DFT results

According to detailed balance with unit sticking on optB88-vdW//rev-vdW-DF2, the CH$_{2}$CHCHCCH$_{2}$ adsorbate on Mo(111) (remark: the same calculation in rev-vdW-DF2 missed its lab check on binding energies) has a log10 of the desorption rate constant in s⁻¹ (200 °C) of -18.6, a log10 of the desorption rate constant in s⁻¹ (300 °C) of -12.0 and a log10 of the desorption rate constant in s⁻¹ (400 °C) of -7.4.
At the optB88-vdW//r2SCAN+rVV10 level, MoCl5 adsorbed on a full inhibitor layer of butylphosphonic acid (bound by BuPO3H2 + H* → PC4H10O3* + H2; 5.1 per nm²), less one molecule per cell, on 2×1-reconstructed Si(100) with both atoms of each dimer terminated by one H apiece (1.18 nm² of surface per supercell) (remark: not checked against measurements) shows a molecular adsorption energy (negative if bound) of -0.88 eV.
At the optB88-vdW//rev-vdW-DF2 level, the C$_{2}$H$_{4}$ adsorbate on Pt(111) (remark: the same calculation in rev-vdW-DF2 missed its lab check on binding energies) shows a harmonic free energy of adsorption at 10 Pa (200 °C) of -0.20 eV, a harmonic free energy of adsorption at 10 Pa (300 °C) of 0.06 eV and a harmonic free energy of adsorption at 10 Pa (400 °C) of 0.31 eV.
According to r2SCAN-D4/SMD//B3LYP-D4, aqueous V-O scission with F⁻ as the etching species (VO(OH)$_{2}$-OVO(OH)$_{2}$ cluster for V$_{2}$O$_{5}$) (with 3 extra explicit water molecules and 1 M etchant, route where the new group first attaches to the metal) (remark: this method missed its lab check; in ωB97M-V/SMD it lies below a neighboring minimum, so is no barrier from that side; includes the metal's uptake of water; the metal may hold too few waters; forms with a further bridge, which can be much lower, were left out) has a Gibbs energy of the second transition state relative to the separated reactants (2 H transfers, 25 °C) of -6.5 kJ/mol.
At the r2SCAN+rVV10 level, one N2 molecule in hydrogenated amorphous SiC with 42 atomic percent hydrogen (simulated as Si$_{40}$C$_{44}$H$_{60}$) (bottleneck geometry for a single cell: centre to nearest atom of the empty glass 1.63 Å, shortest guest–glass separation N···H 2.06 Å) (remark: the glass is a bond-switching model; the top is approximate, as no saddle converged) shows a length of the hop over the barrier of 4.4 Å, a largest net move of an atom of the glass in the hop over the barrier of 0.5 Å, a barrier of that single hop from its shallower side (at coarser settings) of 0.49 eV and a barrier of that single hop from its deeper side (at coarser settings) of 0.77 eV.
At the transition-state theory on r2SCAN+rVV10 level, one N2 molecule in amorphous Al$_{2}$SiO$_{5}$ network (bottleneck of one cell, ring = 4 Al + 2 Si + 6 O, d(bottleneck center–nearest atom) = 1.57 Å in the unperturbed host, guest–host d$_{min}$ = 2.40 Å for N···O) (remark: not checked against measurements; a learned potential made the glass; bonds of the glass change; a lower path may be missing; uncertain by an order of magnitude or more; a real film may be far more permeable) shows a log10 of the permeability in mol/(m s Pa) (that cell's, dilute gas, 25 °C) of -68.7, a log10 of the permeability in mol/(m s Pa) (that cell's, dilute gas, 200 °C) of -49.1, a log10 of the permeability in mol/(m s Pa) (that cell's, dilute gas, 400 °C) of -39.1 and a log10 of the permeability in mol/(m s Pa) (that cell's, dilute gas, 900 °C) of -28.8.
At the HSE06 level, Sn on Mo's site in 3R-MoS2 in R3m shows a zero phonon line (hole capture at charge -2) of 0.77 eV, a relaxation energy (hole capture at charge -2) of 0.06 eV, an emission peak if radiative (hole capture at charge -2) of 0.71 eV and an emission width at 300 K (hole capture at charge -2) of 0.13 eV.
According to r²SCAN, an O atom (bonded to 3 Ga at 1.88 to 1.96 Å) in amorphous Ga2O3 (defect-free, quenched sample 3) (remark: such values missed their lab check; a learned potential made the glass) has a quadrupole coupling C_Q of ¹⁷O of 6.09 MHz and a field-gradient asymmetry η of 0.30.